Zr4PdPt3In8 in No. 139 was studied in PET-OMat-S (machine-learned potential), where its formation energy equals -0.40 eV per atom.
Within DFT (PBEsol), SrCuInS3 in P21/m is found to have a calculated smallest direct gap of 0.647 eV.
Hf3ZrS2Se6 in Pm was studied in PET-MAD-S 1.6+D3(BJ) (machine-learned potential), where its lowest optical phonon at the zone centre (negative if imaginary) equals 37.44 cm⁻¹.
La2SnO5(0 1 0) surface in No. 55 (t_film = 9.7 Å) was studied in PBEsol+D3, where its ionization energy equals 4.09 eV.
N_O (3-fold site) in NaNiAsO4 in No. 148 (1/24 substitution) was studied in r2SCAN+rVV10 (remark: doubtful: the run may have ended in a false, metastable or unconverged electronic or spin state), where its net spin moment of the cell equals 13 μB and its largest spin moment on one atom equals 1.766 μB.
S_Se (next to 3 Pd) in PtPd2Te4Se2 in No. 8 (1/6 substitution) was studied in TM (remark: doubtful: the average over energy may be far from the value at the Fermi level itself, and can even change the other way), where its density of states within about 0.4 eV of the Fermi level equals 0.394 states/eV per atom.
Within r2SCAN+D3(BJ), Mg3Sn5O8 in Pm is found to have a lattice constant a of 4.405 Å, a lattice constant b of 3.926 Å and a lattice constant c of 14.12 Å.
Si_C in MnHgC4N4Se4 in No. 82 (1/8 substitution) was studied in PBEsol+DMFT, where its largest lasting moment of a d shell in the paramagnet equals 4.670 μB and its largest instantaneous moment of a d shell equals 4.707 μB.
Neutral Se_Br in AuSe6Br2 in No. 2 (pure-element reservoirs, 27-atom supercell) was studied in HSE06+D3(BJ) (remark: doubtful: it includes the strain energy of another functional's geometry), where its formation energy equals 0.75 eV.
Neutral In_Y in Y3PdAuAgIn3 in No. 143 (27 atoms/cell) was studied in HSE12, where its density of states within about 0.4 eV of the Fermi level equals 0.325 states/eV per atom.
Neutral V_Cl in a sheet of LaH2Cl (72 atoms/cell) was studied in r2SCAN meta-GGA (remark: doubtful), where its electron affinity equals 3.77 eV.
Within r2SCAN meta-GGA, neutral V_Pt in PtSeTe in No. 11 (24 atoms/cell) is found to have a density of states within about 0.4 eV of the Fermi level of 0.325 states/eV per atom.
Within r2SCAN meta-GGA, FeCo5(0 1 0) surface in No. 65 (t_film = 21.0 Å) is found to have a mean distance to the nearest neighbour of 2.462 Å, a distance between the film's outermost nuclei of 19.57 Å and a shortest distance between two atoms of 2.434 Å.
Within r2SCAN meta-GGA, a neutral H interstitial in RbBeCl3 in Cmc21 (30-atom cell, from the pure elements) is found to have a formation energy of 2.34 eV.
Neutral V_Ta (next to 4 Mo and 4 W) in ordered TaW0.25Mo0.75 in No. 47 (32 atoms/cell) was studied in HSE03, where its density of states within about 0.4 eV of the Fermi level equals 0.707 states/eV per atom.
Zn_Pd (site 2 of 5) in NbPd12Al3 in No. 123 (8.33% Zn substitution) was studied in HSE06 hybrid DFT, where its density of states within about 0.4 eV of the Fermi level equals 0.156 states/eV per atom.